- MoP (P-6m2), isolated [0001] nanowire with a diameter of 0.59 nm, made, 6 atoms/cell, cell formula Mo3P3: RPBE on rescaled r2SCAN geometries (remark: this method missed its lab check on elements' work functions) Φ 4.06 eV
- F-adsorbed Ir(111) (θ = 1.3 F/nm², initially adsorbate-free surface), periodic surface cell, 0.76 nm² in area: r2SCAN+rVV10 (remark: this method missed its lab check on level shifts) surface work function 6.09 eV, Φ(modified) − Φ(unmodified) 0.45 eV
- (110) facet of NiAl, Al/Ni-terminated, with adsorbed CH3, slab area 0.94 × 10⁻¹⁴ cm² per cell: rev-vdW-DF2 work function at a coverage of 1.1 per nm² 4.52 eV, mean atoms-in-molecules (Bader) net charge per adsorbate at 1.1 per square nanometre -0.57 e, work function at a coverage of 7.5 per nm² 4.01 eV, mean atoms-in-molecules (Bader) net charge per adsorbate at 7.5 per square nanometre -0.61 e, work function at a coverage of 8.5 per nm² 4.11 eV, mean atoms-in-molecules (Bader) net charge per adsorbate at 8.5 per square nanometre -0.61 e
- Rh (Fm-3m), freestanding 2.29 nm (110) film, 17 ML thick: RPBE on rescaled r2SCAN geometries (remark: this method missed its lab check on elements' work functions) Φ 4.43 eV
- pseudomorphic Mo on bare TiN(100), 2 monolayers: r2SCAN+rVV10 surface work function 4.08 eV, minimum first-layer–substrate N distance 2.11 Å, Bader partial charge per atom in the first layer 0.08 e, absolute Hirshfeld spin moment per atom of the top layer 0.00 μB, d-band center of the top layer relative to the Fermi level 0.08 eV
- Cu (Fm-3m), freestanding 0.62 nm (111) film, 3 ML thick: RPBE on rescaled r2SCAN geometries (remark: this method missed its lab check on elements' work functions) Φ 4.53 eV
- one Mn atom on free-standing graphene with a divacancy whose 4 rim atoms are replaced by N and O in turn, where it lands, in a periodic sheet of 70 atoms: r2SCAN+rVV10 φ on the metal-atom side 3.54 eV
- one Y atom on free-standing graphene with a six-atom hole (one ring) whose 6 rim atoms are replaced by O, where it lands, in a periodic sheet of 66 atoms: r2SCAN+rVV10 φ on the metal-atom side 3.18 eV
- one Cr atom on a free-standing graphene membrane from which one C atom has been removed, as adsorbed, periodic sheet model with 71 atoms: r2SCAN+rVV10 φ on the metal-atom side 3.78 eV
- Os on Ti(0001) in pseudomorphic registry, 3 ML: r2SCAN+rVV10 (remark: the slab's magnetism may be an artefact) surface work function 5.16 eV, minimum first-layer–substrate Ti distance 2.59 Å, absolute Hirshfeld spin moment per atom of the top layer 0.00 μB, d-band center of the top layer relative to the Fermi level -1.65 eV
- adsorbed layer of Cl atoms on Al/Ir-terminated IrAl(110), slab area 1.02 × 10⁻¹⁴ cm² per cell: rev-vdW-DF2 work function at a coverage of 1.0 per nm² 5.21 eV, mean atoms-in-molecules (Bader) net charge per adsorbate at 1.0 per square nanometre -0.66 e, work function at a coverage of 2.9 per nm² 5.28 eV, mean atoms-in-molecules (Bader) net charge per adsorbate at 2.9 per square nanometre -0.65 e, work function at a coverage of 4.9 per nm² 5.44 eV, mean atoms-in-molecules (Bader) net charge per adsorbate at 4.9 per square nanometre -0.63 e
- adlayer of CH3C on Si-terminated IrSi(011) (axes b < a < c), slab area 1.57 × 10⁻¹⁴ cm² per cell: rev-vdW-DF2 (remark: the surface itself rearranges; lies above a mixture of thinner and denser layers in rev-vdW-DF2) work function at a coverage of 8.3 per nm² 3.58 eV, mean atoms-in-molecules (Bader) net charge per adsorbate at 8.3 per square nanometre -0.93 e
- ruthenium film strained to the in-plane lattice constant of fcc Co(110), 1 monolayer: r2SCAN+rVV10 surface work function 4.65 eV, minimum first-layer–substrate Co distance 2.52 Å, Bader partial charge per atom in the first layer -0.16 e, absolute Hirshfeld spin moment per atom of the top layer 1.05 μB, d-band center of the top layer relative to the Fermi level -1.51 eV
- Al3Sc (Pm-3m), freestanding 0.43 nm (110) film, 3 atomic layers, symmetric Al termination: r2SCAN meta-GGA (remark: this method missed its lab check on elements' work functions; magnetic here, unlike the bulk, perhaps spuriously) Φ 4.28 eV
- Ni adatoms on Ni(111), slab area 0.85 × 10⁻¹⁴ cm² per cell: rev-vdW-DF2 (remark: lies above a mixture of thinner and denser layers in rev-vdW-DF2) work function at a coverage of 11.8 per nm² 4.90 eV, mean atoms-in-molecules (Bader) net charge per adsorbate at 11.8 per square nanometre -0.01 e, work function at a coverage of 14.2 per nm² 5.06 eV, mean atoms-in-molecules (Bader) net charge per adsorbate at 14.2 per square nanometre -0.02 e, work function at a coverage of 16.5 per nm² 5.16 eV, mean atoms-in-molecules (Bader) net charge per adsorbate at 16.5 per square nanometre -0.02 e
- bare TiN(100), full inhibitor layer of isopropanol (bound by iPrOH → C3H7O* + ½ H2), 1.78 nm² cell, 5.0 molecules per nm²: r2SCAN+rVV10 (remark: its electronic state is in doubt) work function (WF) 2.89 eV
- an adlayer of NO on Ru/Si-terminated CsCl-type RuSi(110), 0.97 nm² cell: rev-vdW-DF2 work function at a coverage of 12.3 per nm² 5.73 eV, mean atoms-in-molecules (Bader) net charge per adsorbate at 12.3 per square nanometre -0.62 e
- Au (Fm-3m), isolated [100] nanowire with a diameter of 1.07 nm, made, 21 atoms per unit cell: RPBE on rescaled r2SCAN geometries (remark: this method missed its lab check on elements' work functions) Φ 4.83 eV
- pseudomorphic Hf on a WS2 monolayer, 2 ML: r2SCAN+rVV10 surface work function 4.26 eV, minimum first-layer–substrate S distance 2.60 Å, absolute Hirshfeld spin moment per atom of the top layer 0.97 μB, d-band center of the top layer relative to the Fermi level 1.73 eV
- one Cu atom on a free-standing graphene membrane with a H-terminated nanopore made by removing one six-membered ring, with 6 rim atoms bearing one H each, as adsorbed, periodic sheet model with 72 atoms: r2SCAN+rVV10 φ on the metal-atom side 4.16 eV
- adsorbed layer of CH3 on Al-terminated RuAl(100), slab area 1.07 × 10⁻¹⁴ cm² per cell: rev-vdW-DF2 work function at a coverage of 9.3 per nm² 5.34 eV, mean atoms-in-molecules (Bader) net charge per adsorbate at 9.3 per square nanometre -0.70 e, work function at a coverage of 10.2 per nm² 5.41 eV, mean atoms-in-molecules (Bader) net charge per adsorbate at 10.2 per square nanometre -0.69 e, work function at a coverage of 11.2 per nm² 5.56 eV, mean atoms-in-molecules (Bader) net charge per adsorbate at 11.2 per square nanometre -0.68 e
- Nb on Au(110) in pseudomorphic registry, 1 monolayer: r2SCAN+rVV10 surface work function 4.15 eV, minimum first-layer–substrate Au distance 2.76 Å, Bader partial charge per atom in the first layer 0.93 e, absolute Hirshfeld spin moment per atom of the top layer 1.05 μB, d-band center of the top layer relative to the Fermi level 0.07 eV
- an adlayer of HCOO on Pt(111), 1.29 nm² cell: rev-vdW-DF2 work function at a coverage of 0.8 per nm² 5.59 eV, mean atoms-in-molecules (Bader) net charge per adsorbate at 0.8 per square nanometre -0.42 e, work function at a coverage of 2.3 per nm² 5.07 eV, mean atoms-in-molecules (Bader) net charge per adsorbate at 2.3 per square nanometre -0.43 e, work function at a coverage of 3.9 per nm² 4.61 eV, mean atoms-in-molecules (Bader) net charge per adsorbate at 3.9 per square nanometre -0.43 e
- pseudomorphic Zn on W(100), 2 monolayers: r2SCAN+rVV10 (remark: the slab's magnetism may be an artefact) surface work function 4.55 eV, minimum first-layer–substrate W distance 2.74 Å, Bader partial charge per atom in the first layer -0.08 e, absolute Hirshfeld spin moment per atom of the top layer 0.01 μB
- single Na atom on freestanding 1H-TaS2 monolayer with one S vacancy in the top S layer, relaxed adsorption geometry, approach from above, periodic sheet of 47 atoms: rev-vdW-DF2 φ on the metal-atom side 4.94 eV
- S-adsorbed Mo(100) (θ = 5.1 S/nm², initially adsorbate-free surface), periodic surface cell, 0.79 nm² in area: rev-vdW-DF2//r2SCAN+rVV10 (remark: r2SCAN+rVV10 missed its lab check on level shifts; r2SCAN+rVV10's magnetism here may be an artefact) surface work function 4.25 eV, Φ(modified) − Φ(unmodified) -0.11 eV
- one Mn atom on defect-free freestanding single-layer 1H-NbS2, as adsorbed, periodic sheet model with 48 atoms: rev-vdW-DF2 φ on the metal-atom side 5.74 eV
- O-adsorbed W(110) (θ = 4.7 O/nm², initially adsorbate-free surface), periodic surface cell, 0.85 nm² in area: rev-vdW-DF2//r2SCAN+rVV10 (remark: r2SCAN+rVV10 missed its lab check on level shifts) surface work function 5.08 eV, Φ(modified) − Φ(unmodified) 0.08 eV
- adlayer of CoCp on Si-terminated CoSi2(111), slab area 1.12 × 10⁻¹⁴ cm² per cell: rev-vdW-DF2 work function at a coverage of 3.6 per nm² 3.86 eV, mean atoms-in-molecules (Bader) net charge per adsorbate at 3.6 per square nanometre -0.21 e
- an adlayer of atomic Br on Si-terminated hexagonal MoSi2(10-11), 1.07 nm² cell: rev-vdW-DF2 work function at a coverage of 0.9 per nm² 4.91 eV, mean atoms-in-molecules (Bader) net charge per adsorbate at 0.9 per square nanometre -0.56 e, work function at a coverage of 2.8 per nm² 4.98 eV, mean atoms-in-molecules (Bader) net charge per adsorbate at 2.8 per square nanometre -0.58 e, work function at a coverage of 3.7 per nm² 4.91 eV, mean atoms-in-molecules (Bader) net charge per adsorbate at 3.7 per square nanometre -0.57 e
- an adlayer of atomic H on Si-terminated C54-TiSi2(111), 1.36 nm² cell: rev-vdW-DF2 (remark: the surface itself rearranges; lies above a mixture of thinner and denser layers in rev-vdW-DF2) work function at a coverage of 6.6 per nm² 4.66 eV, mean atoms-in-molecules (Bader) net charge per adsorbate at 6.6 per square nanometre -0.62 e, work function at a coverage of 8.8 per nm² 4.54 eV, mean atoms-in-molecules (Bader) net charge per adsorbate at 8.8 per square nanometre -0.61 e, work function at a coverage of 11.0 per nm² 4.42 eV, mean atoms-in-molecules (Bader) net charge per adsorbate at 11.0 per square nanometre -0.60 e
- pseudomorphic Zr on clean TiN(100), 2 ML: r2SCAN+rVV10 surface work function 4.14 eV, minimum first-layer–substrate N distance 2.28 Å, absolute Hirshfeld spin moment per atom of the top layer 0.48 μB, d-band center of the top layer relative to the Fermi level 1.59 eV